Calculated properties

ZrTi3O8 (Cm), neutral Zr vacancy, 48-atom cell, from the pure elements; SevenNet-0 (machine-learned potential); formation energy E_f: 12.58 eV
SnSiGeO₆ (P1), neutral oxygen monovacancy (site 6 of 6), 27-atom supercell, referenced to the pure elements; MACE-MPA-0 (machine-learned potential); formation energy E_f: 4.09 eV
gallium aluminum oxide GaAlO₃ (R32), neutral gallium-on-aluminum antisite, 40-atom supercell, referenced to the pure elements; PBE; formation energy E_f: 2.98 eV
sodium copper oxide Na₃CuO₂ (Ibam), neutral sodium monovacancy (11-fold site), 24-atom supercell, referenced to the pure elements; PBEsol; formation energy E_f: 1.43 eV
TaW5Mo2 (Pm), neutral W vacancy (next to 1 Mo, 1 Ta and 6 W), 32-atom cell, from the pure elements; r2SCAN; formation energy E_f: 4.11 eV
pyrite-type platinum diantimonide, neutral interstitial antimony, Sb-rich limit, 48-atom supercell; PBE; formation energy E_f: 3.94 eV
zirconium titanium silicide ZrTiSi₂ (Pmn2₁), neutral silicon monovacancy (next to 2 Si, 3 Ti and 4 Zr), 32-atom supercell, referenced to the pure elements; PBE (remark: doubtful: it includes the strain energy of another functional's geometry); formation energy E_f: 2.64 eV
W₂Mo₂Ge₃Si₅ (Pm), neutral silicon-on-tungsten antisite (next to 4 Ge and 6 Si), 24-atom supercell, referenced to the pure elements; PET-OMat-S (machine-learned potential); formation energy E_f: 3.76 eV